Calculated properties

an O vacancy holding two H in amorphous InGaZnO4, mean over sites, Fermi level at the conduction band minimum, against ½O2 and ½H2 by HSE06 (relaxed in HSE06) (remark: a learned potential made the glass; not checked against measurements) -> E_form, charge state +2 2.73 eV
adsorbed CHCCHCCH on Ru(0001) by optB88-vdW//rev-vdW-DF2 (remark: the same calculation in rev-vdW-DF2 missed its lab check) -> formation energy referenced to gas-phase CH4 and H2 4.73 eV